Simulation summary

r2SCAN+rVV10 with HSE06 band edges run on Pt(001) on monazite-structured LaPO4(010) finished: n-type SBH = 4.51 eV
r2SCAN+rVV10 with HSE06 band edges run on cubic LiBr(100)/tetragonal CuInS2(110) heterostructure, fit 2 finished: valence band offset ΔEv (positive if lower in CuInS2) = -1.78 eV, conduction band offset ΔEc (positive if lower in CuInS2) = 3.17 eV
r²SCAN run on Zr3P(101) [P4_2/n] finished: surface energy = 1.88 J/m^2
r2SCAN+rVV10 with HSE06 band edges run on hexagonal AlN(0001)A/hexagonal MoS2(0001) heterostructure finished: valence band offset ΔEv (positive if lower in MoS2) = -0.550 eV, conduction band offset ΔEc (positive if lower in MoS2) = 3.65 eV
r2SCAN+rVV10 with HSE06 band edges run on Fm-3m Au(111) on I41/a CaWO4(101), fit 2 (remark: this method failed a lab check: a barrier's change between two metals on one substrate) finished: n-type SBH = 3.10 eV, p-type SBH = 2.48 eV
r2SCAN with HSE06 band edges run on InAs(001)/CaSi interface (remark: this method failed a lab check: a barrier's change between two contacts on one III–V crystal; this method failed a lab check: a barrier's change between two nitrides or other such compounds on Si or Ge) finished: n-type SBH = -0.741 eV, p-type SBH = 0.990 eV
r²SCAN run on cubic spinel zinc silicate finished: bulk modulus = 211 GPa
r2SCAN+rVV10 run on orthorhombic Gd3NbO7(010) with a Ruddlesden-Popper Ca3Ti2O7(100) overlayer finished: work per unit area to separate the interface into two free surfaces = 1.03 J/m^2, minimum interfacial distance = 2.20 Å, interface dipole potential step ΔV = -1.64 eV
r2SCAN+rVV10 run on InGaN2 [Pna21] finished: magnetization M = 0.00 μB per atom
r²SCAN run on ErHf2Os3(116) [P4/mmm] finished: surface energy = 2.71 J/m^2
r2SCAN+rVV10 run on cubic CaO(100) with a fcc Al(111) overlayer (remark: this method failed a lab check: work of separation) finished: work per unit area to separate the interface into two free surfaces = 0.810 J/m^2
r2SCAN+rVV10 with HSE06 band edges run on tetragonal LaOF(100)/tetragonal CuInS2(110) heterostructure finished: valence band offset ΔEv (positive if lower in CuInS2) = -2.58 eV, conduction band offset ΔEc (positive if lower in CuInS2) = 2.62 eV
r2SCAN+rVV10 run on perovskite LaLuO3(100) with a fcc Ag(110) overlayer finished: minimum interfacial distance = 2.21 Å, interface dipole potential step ΔV = 0.761 eV
r2SCAN+rVV10 with HSE06 band edges run on orthorhombic SrSnO3(010)/tetragonal Sr2TiO4(001) heterostructure finished: valence band offset ΔEv (positive if lower in Sr2TiO4) = 0.0479 eV, conduction band offset ΔEc (positive if lower in Sr2TiO4) = 0.0871 eV
r2SCAN+rVV10 run on rhombohedral Ga2O3(10-11) with a rock-salt KF(100) overlayer finished: work per unit area to separate the interface into two free surfaces = 0.676 J/m^2, minimum interfacial distance = 1.90 Å, interface dipole potential step ΔV = -1.96 eV
a dielectric-dependent hybrid + spin-orbit coupling run on Sr0.5Ca0.5HfO3/KNbO3 on Sr0.5Ca0.5HfO3(001) finished: valence band offset ΔEv (positive if lower in KNbO3) = -0.617 eV, calculated energy gap of Sr0.5Ca0.5HfO3 = 6.49 eV, calculated energy gap of KNbO3 = 2.82 eV